First-principles data

When an unsupported 4-cation-layer Hf0.5Zr0.5O2 (110) slab cleaved from the monoclinic P21/c phase (Hf/Zr/Hf/Zr plane sequence, bare faces) is calculated with r²SCAN+rVV10 (remark: not checked against measurements; the k-mesh can miss a band edge), the electron affinity from the bulk CBM, averaged over both surfaces is 1.88 eV.
We ran one-shot HSE06 on r²SCAN+rVV10 orbitals and geometries on a free-standing (001) slab of polar orthorhombic (Pca21) ZrO2 with 6 cation layers (polar c direction, ε∥ = -1.5% (biaxial), each 26 Å² cell carrying 1 extra OH⁻ on its positive surface and 1 extra H⁺ on its negative surface) (remark: not checked against measurements; sensitive to the arrangement of H; the k-mesh can miss a band edge) and found that its depth of the bulk conduction band minimum below the vacuum level of the positive polar face is 1.87 eV and its electron affinity (EA) based on the bulk conduction band edge, on the face with negative polarisation charge is 2.33 eV.
When a free-standing (111) slab of polar orthorhombic (Pca21) HfO2 with 2 cation layers (polar axis ∥ c, H2O adsorbed on both sides (4 per side per 45 Å² cell), the positive side losing 1 H⁺ per cell to the negative side) is calculated with HSE06 on r²SCAN+rVV10 geometries (remark: not checked against measurements; some molecules are loosely bound and turn easily; sensitive to the arrangement of H; the k-mesh can miss a band edge), the depth of the bulk conduction band minimum below the vacuum level of the positive polar face is 0.75 eV and the electron affinity (EA) based on the bulk conduction band edge, on the face with negative polarisation charge is -0.31 eV.
When a free-standing (210) film of 2 cation layers cut from brookite (Pbca) TiO2 (indexed on a 9.2 × 5.4 × 5.1 Å cell, bare) is calculated with one-shot HSE06 on r²SCAN+rVV10 orbitals and geometries (remark: not checked against measurements; one-shot gaps come out too wide in this compound; the k-mesh can miss a band edge), the electron affinity from the bulk CBM, averaged over both surfaces is 3.74 eV.
We ran one-shot HSE06 on r²SCAN+rVV10 orbitals and geometries on a substrate-free (001) film of beta-Ga2O3 (C2/m) made up of 6 cationic layers (indexed on a 12.2 × 3.0 × 5.8 Å cell, 2×1 cell, with 2 × (O replaced by 2 F) on each face per 37 Å² cell) (remark: not checked against measurements; the k-mesh can miss a band edge) and found that its electron affinity from the bulk CBM, averaged over both surfaces is 6.99 eV.